First-principles data

When the (112̄0) hexagonal GaHf₂C surface (#194) (d_slab = 6.5 Å) is calculated with r²SCAN, the density of states within about 0.2 eV of the Fermi level is 0.605 states/eV per atom. We ran HSE on the (100) tetragonal Pd₂LaMg₂ surface (#139) (d_slab = 10.3 Å) (remark: doubtful) and found that its density of states within about 0.2 eV of the Fermi level is 0.394 states/eV per atom. We ran r2SCAN+SOC on the (10-11) surface of ThCd2 (P6/mmm) (15.9 Å film) (remark: doubtful) and found that its density of states within about 0.2 eV of the Fermi level is 0.694 states/eV per atom. When tetragonal CrTi₂Zr₂N₅ (#107) is calculated with AM05 (remark: not the ground state), the density of states within about 0.2 eV of the Fermi level is 0.376 states/eV per atom, the spin polarisation near the Fermi level is -3.29 % and the largest spin moment on one atom is 2.474 μB. We ran HSE12s on the (10-10) surface of Mo3Co3Al2 (R32) (6.0 Å film) and found that its density of states within about 0.2 eV of the Fermi level is 0.506 states/eV per atom. We ran GGA-PBEsol on Sc4HfRu (P4/mmm) and found that its density of states within about 0.2 eV of the Fermi level is 1.085 states/eV per atom, its shear modulus (Hill average) is 37.42 GPa, its Young's modulus (Hill average) is 96.55 GPa, its elastic constant C11 is 164.2 GPa, its elastic constant C12 is 38.25 GPa and its elastic constant C13 is 51.31 GPa. When the (110) tetragonal InRhHf₄ surface (#123) (d_slab = 6.8 Å) is calculated with r²SCAN, the density of states within about 0.2 eV of the Fermi level is 0.806 states/eV per atom. When the (110) surface of TaCuZn2 (P4mm) (7.9 Å film) is calculated with r²SCAN, the density of states within about 0.2 eV of the Fermi level is 0.498 states/eV per atom.